Calculated properties

amorphous gallium zinc oxide with an atomic Ga:Zn ratio of 1:5, Zn atom (bonded to 4 O at 1.93 to 2.02 Å), defect-free, quenched sample 6 | HSE06 on r2SCAN geometries (remark: such values missed their lab check; a learned potential made the glass) | quadrupole coupling C_Q of ⁶⁷Zn 30.0 MHz
amorphous 1:3:6 indium-gallium-zinc oxide, Zn atom (bonded to 4 O; 3.88 Å from the defect) at interstitial H (charge +1; as a hydroxyl; nearest metals Ga at 2.2 Å, Zn at 2.3 Å, Zn at 2.3 Å, Zn at 2.7 Å and Zn at 2.8 Å) | LAK on r2SCAN geometries (remark: such values missed their lab check; a learned potential made the glass; includes a lasting rearrangement of the glass) | quadrupole coupling C_Q of ⁶⁷Zn 40.1 MHz
amorphous 1:1:2 indium-gallium-zinc oxide, Zn atom (bonded to 5 O at 1.97 to 2.31 Å), defect-free, quenched sample 8 | HSE06 on r2SCAN geometries (remark: such values missed their lab check; a learned potential made the glass) | quadrupole coupling C_Q of ⁶⁷Zn -20.0 MHz
amorphous Ga-Zn oxide (Ga:Zn = 1:1), Zn atom (bonded to 4 O at 1.92 to 2.01 Å), defect-free, quenched sample 6 | r²SCAN (remark: such values missed their lab check; a learned potential made the glass) | quadrupole coupling C_Q of ⁶⁷Zn -14.0 MHz | field-gradient asymmetry η 0.43
amorphous indium zinc oxide with an atomic In:Zn ratio of 1:2, Zn atom (bonded to 4 O; 2.33 Å from the defect) at interstitial H (charge -1; as a hydroxyl; nearest metals Zn at 2.3 Å, In at 2.4 Å, Zn at 2.5 Å, Zn at 2.6 Å and In at 3.1 Å) | HSE06 on r2SCAN geometries (remark: such values missed their lab check; a learned potential made the glass; it may ionize in a larger cell; metals trap two of the electrons, and in HSE06 such forms are almost never as stable as charge +1; includes a lasting rearrangement of the glass) | quadrupole coupling C_Q of ⁶⁷Zn -11.9 MHz
amorphous indium zinc oxide with an atomic In:Zn ratio of 1:5, Zn atom (bonded to 4 O; 3.42 Å from the defect) at an O vacancy (charge +2; the missing O was bonded to 4 Zn; nearest metals Zn at 1.9 Å, Zn at 2.0 Å, Zn at 2.1 Å, Zn at 2.9 Å and Zn at 3.3 Å) | r²SCAN (remark: such values missed their lab check; a learned potential made the glass) | quadrupole coupling C_Q of ⁶⁷Zn 12.3 MHz | field-gradient asymmetry η 0.13
amorphous indium zinc oxide with an atomic In:Zn ratio of 2:1, Zn atom (bonded to 4 O; 3.10 Å from the defect) at two interstitial H from a split H2 (charge 0; as one H on metal and a hydroxyl; the metals nearest to either H are Zn at 1.7 Å, In at 2.1 Å, In at 2.6 Å, In at 2.8 Å and In at 2.9 Å) | r²SCAN (remark: such values missed their lab check; a learned potential made the glass; the sign means little, as η is near 1) | quadrupole coupling C_Q of ⁶⁷Zn -16.7 MHz | field-gradient asymmetry η 0.93
amorphous In-Zn oxide (In:Zn = 1:3), Zn atom (bonded to 5 O; 3.57 Å from the defect) at an O vacancy (charge +2; the missing O was bonded to 1 In and 3 Zn; nearest metals Zn at 2.4 Å, In at 2.4 Å, Zn at 2.5 Å, Zn at 2.7 Å and Zn at 2.9 Å) | r²SCAN (remark: such values missed their lab check; a learned potential made the glass; the sign means little, as η is near 1) | quadrupole coupling C_Q of ⁶⁷Zn 18.3 MHz | field-gradient asymmetry η 0.99
amorphous 2:1:3 indium-gallium-zinc oxide, Zn atom (bonded to 4 O at 1.94 to 1.97 Å), defect-free, quenched sample 6 | HSE06 on r2SCAN geometries (remark: such values missed their lab check; a learned potential made the glass) | quadrupole coupling C_Q of ⁶⁷Zn 17.9 MHz
amorphous In-Ga-Zn oxide (In:Ga:Zn = 5:1:6), Zn atom (bonded to 3 O and 1 H; to 4 O without the defect; 1.74 Å from the defect) at an O vacancy holding two H (charge +2; as one H on metal and a hydroxyl; the missing O was bonded to 1 In and 2 Zn; nearest metals Zn at 1.9 Å, Zn at 2.0 Å, In at 2.2 Å, Zn at 2.7 Å and Zn at 3.1 Å) | LAK on r2SCAN geometries (remark: such values missed their lab check; a learned potential made the glass) | quadrupole coupling C_Q of ⁶⁷Zn -30.3 MHz
amorphous gallium zinc oxide with an atomic Ga:Zn ratio of 1:2, Zn atom (bonded to 4 O; 3.85 Å from the defect) at an O vacancy holding one H (charge -1; as H on metal; the missing O was bonded to 1 Ga and 3 Zn; nearest metals Zn at 1.7 Å, Ga at 1.9 Å, Zn at 1.9 Å, Zn at 2.0 Å and Zn at 3.5 Å) | HSE06 on r2SCAN geometries (remark: such values missed their lab check; a learned potential made the glass; it may ionize in a larger cell; metals trap two of the electrons, and in HSE06 such forms are almost never as stable as charge +1; the sign means little, as η is near 1) | quadrupole coupling C_Q of ⁶⁷Zn -40.7 MHz